First-principles data

compound  method  valence offset (film less substrate) [eV]  conduction offset (film less substrate) [eV]
P4₂/mnm SnO₂ (100) with a Fm3̄m BaTe (100) overlayer  r²SCAN+rVV10 with HSE06 band edges  2.97  2.16
I4̄2d ZnSnSb₂ (110) with a F4̄3m AlSb (110) overlayer  r²SCAN+rVV10 with HSE06 band edges  -0.582  0.610